Computed values

| Compound | Space group | Method | Remark | Result |
|---|---|---|---|---|
| Ba₃Fe₂PdO₉ | No. 164 | r²SCAN+U | - | compression modulus 140 GPa |
| Cr₃Nb₆O₁₁ | No. 164 | HSE06 hybrid DFT | - | maximum magnitude of the atomic-sphere moment μ(Cr) 3.01 Bohr magnetons |
| K₃Na₂InBr₆ | No. 12 | r²SCAN+rVV10 | - | centre of gravity of the occupied Br 4p states with respect to the top of the valence band -2.22 eV |
| Li₂CuF₅ | No. 15 | r2SCAN meta-GGA | - | per-atom electron population of the occupied Cu(3d) states 8.7; centre of gravity of the occupied Cu 3d states with respect to the top of the valence band -3.35 eV; per-atom electron population of the occupied F(2p) states 5.7; centre of gravity of the occupied F 2p states with respect to the top of the valence band -2.04 eV |
| Ca₂Au₂In₃ | No. 12 | r2SCAN meta-GGA | - | ε″ (interband, 0.5 eV) 76; ε″ (interband, 0.75 eV) 54; ε″ (interband, 1 eV) 40; ε″ (interband, 1.25 eV) 30; ε″ (interband, 1.5 eV) 22; ε″ (interband, 2 eV) 14 |
| AgCuBr₂ | No. 8 | r²SCAN+rVV10 | - | calculated minimum direct energy gap 1.50 eV |
| YZrCu₄ | No. 47 | r2SCAN meta-GGA | - | ε″ (interband, 3 eV) 10; ε″ (interband, 5 eV) 5.4 |
| NaZn(OH)₃·3H₂O | No. 2 | r²SCAN+rVV10 | - | elastic stiffness C45 0.5 GPa; elastic stiffness C46 1.2 GPa; elastic stiffness C56 -2.1 GPa |
| Mo₃Mn₈Ir | No. 156 | r2SCAN meta-GGA | - | D(EF) with spin-orbit interaction 0.82 per eV per atom |
| BaRuAs | No. 129 | r²SCAN+rVV10 | - | mean Bader charge on barium atoms 0.95 e; mean Bader charge on ruthenium atoms -0.25 e; mean Bader charge on arsenic atoms -0.70 e |
| Sc₂TiAuO | No. 123 | r2SCAN meta-GGA | - | d(log moment)/d(log volume) 2.24; bulk modulus (K) 138 GPa |
| TaAg₂Au₈ | No. 71 | r2SCAN meta-GGA | - | nearest-neighbour Au–Au distance 2.77 Å; distance between the nearest silver and gold atoms 2.82 Å; distance between the nearest tantalum and gold atoms 2.85 Å |
| Co₂TiSi | No. 225 | r²SCAN + SOC | - | m_orb(Co) for M ∥ a 0.024 Bohr magnetons; m_orb(Ti) for M ∥ a -0.010 Bohr magnetons |
| Rb₆CdBr₈ | No. 225 | r²SCAN+rVV10 | - | calculated VBM–CBM gap 3.94 eV |
| Sc₂HfGa₅ | No. 107 | r2SCAN meta-GGA | - | elastic stiffness C11 139 GPa; elastic stiffness C12 77.9 GPa; elastic stiffness C13 63.6 GPa; elastic stiffness C33 174 GPa; elastic stiffness C44 29.3 GPa; elastic stiffness C66 53.3 GPa |
| Ni₃GeSe₂S₂ | No. 5 | r2SCAN meta-GGA | - | Neel temperature 232 K; mean-field critical temperature 360 K; paramagnetic Curie temperature θp 181 K; spin wave (SW) bandwidth WSW 265 meV; highest magnon speed 33 km s⁻¹; min. magnon speed 25 km s⁻¹ |
| Co5Ga2As | Pbam | r2SCAN meta-GGA | - | net spin moment 0.00 μB per atom |
| CaMoO3 | C2/c | r²SCAN+U | - | average QTAIM atomic volume of Ca 11.9 Å³; average QTAIM atomic volume of Mo 10.5 Å³; average QTAIM atomic volume of O 12.8 Å³ |
| RbSnBr₂Cl | No. 140 | r²SCAN+rVV10 | - | centre of gravity of the occupied Br 4p states with respect to the top of the valence band -3.75 eV; per-atom electron population of the occupied Cl(3p) states 5.5; centre of gravity of the occupied Cl 3p states with respect to the top of the valence band -4.05 eV |
| Mg₃HgO₄ | No. 65 | r2SCAN meta-GGA | - | elastic stiffness C11 260 GPa; elastic stiffness C12 134 GPa; elastic stiffness C13 72.9 GPa; elastic stiffness C22 224 GPa; elastic stiffness C23 109 GPa; elastic stiffness C33 269 GPa |
| Sr₂C₃ | No. 43 | r2SCAN meta-GGA | - | electric field gradient Vzz at Sr -6.25 ×10²¹ V/m²; ηQ(Sr) 0.71; size of the Sr NMR quadrupolar coupling CQ 46.1 MHz; highest zero-field quadrupole resonance frequency of the Sr nuclei 7.36 MHz |
| La₄PN₂Te₂ | No. 12 | r²SCAN+rVV10 | - | formation energy -1.74 eV per atom |
| RuIrTe₄ | No. 10 | r2SCAN meta-GGA | - | compression modulus 114 GPa |
| Cs2LiLaF6 | Fm-3m | r2SCAN meta-GGA | - | calculated VBM–CBM gap 7.40 eV |
| V₄ZnC₃ | No. 194 | r2SCAN meta-GGA | - | spectral extent of optical hyperbolicity 0.00 eV; ⟨ε2^inter⟩ (800–2500 nm) 45 |
| Sr₂NiCu₃Sb₄ | No. 115 | r2SCAN meta-GGA | - | D(EF) with spin-orbit interaction 0.41 per eV per atom |
| Sr2TiO3F2 | P4/nmm | r2SCAN meta-GGA | - | electron DOS mass mde 2.2 m_0; effective DOS Nc (T = 300 K) 8.3e+19 cm^-3; energy distance from the lowest conduction band to the next 0.00 eV; valence-band hole effective mass 1.5 m_0; valence-band density-of-states effective mass 3.1 m_0; valence band effective density of states Nv at 300 K 1.4e+20 cm^-3 |
| SrCa₂BiN | No. 123 | r²SCAN+rVV10 | - | formation energy -1.19 eV per atom |
| Cu₂Ag₂Zn₃ | No. 12 | r2SCAN meta-GGA | metallic, and in good metals electrons carry most of the heat | bulk/shear modulus ratio 3.92; longitudinal wave speed cL 4.18 km s⁻¹; transverse acoustic velocity 1.82 km s⁻¹; vm 2.06 km s⁻¹; Debye temperature 254 K; κph,min 0.75 W/mK |
| CuMg₂V₂O₈ | No. 14 | r2SCAN meta-GGA | - | compression modulus 113 GPa |
| AgAl₅ | No. 47 | r2SCAN meta-GGA | - | ε″ (interband, 0.5 eV) 103; ε″ (interband, 0.75 eV) 86; ε″ (interband, 1 eV) 57; ε″ (interband, 1.25 eV) 41; ε″ (interband, 1.5 eV) 38; ε″ (interband, 2 eV) 26 |
| Ti₈Co₂PdSb₄ | No. 121 | r2SCAN meta-GGA | - | electric field gradient Vzz at Sb 7.92 ×10²¹ V/m²; ηQ(Sb) 0.34; size of the Sb NMR quadrupolar coupling CQ 104 MHz; highest zero-field quadrupole resonance frequency of the Sb nuclei 30.5 MHz |